Crystal	Symmetry	System	experiment	Method	Remark	Result
PtP	R-3m	-4.5% biaxial strain in the (0001) plane	-	r2SCAN	-	average DOS within approximately ±0.2 eV of the Fermi level 0.424 states/eV per atom; average v_F 7.307 10⁵ m/s; direction-averaged in-plane stress σ_ip (positive for tension) -0.974 GPa
Ba6Re2N6O	R-3	(0001) biaxial strain, ε = +0.8%	-	SOGGA	-	net magnetic moment μ 0.00 μ_B/atom
SmSF	P4/nmm	-	-	PBEsol+SOC	-	net magnetic moment μ 1.65 μ_B/atom
LaCuO3	R-3c	-	-	LDA	-	average DOS within approximately ±0.2 eV of the Fermi level 0.276 states/eV per atom
VW2Si6	Immm	uniaxial [100] strain of -0.8%	-	MACE-MPA-0 (machine-learned potential)	-	E_strained − E_unstrained 0.947 meV per atom; longitudinal stress in uniaxial tension (+) or compression (−) -2.880 GPa
Ni2In-type Mn2Sn	P63/mmc	no spin	-	WC	doubtful: it includes the strain energy of another functional's geometry	energy difference ΔE with respect to the ferromagnetically initialised state 433.7 meV per Mn atom
matlockite-type BiOBr	-	(001) biaxial strain, ε = -3%	-	mTASK	-	hole effective mass (harmonic mean over directions) 1.194 m0; 50th-percentile optical transition energy 7.461 eV
AgCu3Au3	I4mm	-	-	AM05	-	average DOS within approximately ±0.2 eV of the Fermi level 0.291 states/eV per atom
CaAu2GeS2Se2	C2	(100) biaxial strain, ε = -1.2%	-	r²SCAN+D3(BJ)	-	computed band gap 1.36 eV
L10 FeNi	P4/mmm	-2.4% uniaxial strain along [001]	unstrained Fe0.5Ni0.5 (alloy, Fm-3m): ordered moment 2.54 μB (single crystal, for Fe, 300 K, disordered, neutron scattering)	PBEsol	-	average DOS within approximately ±0.2 eV of the Fermi level 0.639 states/eV per atom; average v_F 4.395 10⁵ m/s; spin polarization near E_F -40.77 %; highest spin magnetic moment among all atomic sites 2.569 Bohr magnetons; E_strained − E_unstrained 3.758 meV per atom; longitudinal stress in uniaxial tension (+) or compression (−) -5.032 GPa
Gd7Cu8Ge10	Cmmm	-	-	PBE+U	-	unit-cell parameter a 6.747 Å; b 32.34 Å; cell length c 4.282 Å
LiTaF6	P42/mcm	-	-	SG4	-	V/N 12.5 Å³/atom
Ti3Co2RuSi3	Cm	-	-	PBEsol	-	average DOS within approximately ±0.2 eV of the Fermi level 0.712 states/eV per atom
Sn4Pb2STe5	P3m1	uniaxial [11-20] strain of +3%	-	HSE06	doubtful: the cells may differ in a second way, such as a distortion that only some of them made, so their differences needn't come from the stated change	computed band gap 0.47 eV
C2H6Hg2O6S2	C2/c	at 4.5 GPa	-	r²SCAN+D3(BJ)	-	maximum first-shell Hg–neighbour separation r_max 2.270 Å; volumetric strain -13.41 %
Ba3ScAlO6	Cmmm	-	-	PBEsol	-	V/N 15.4 Å³/atom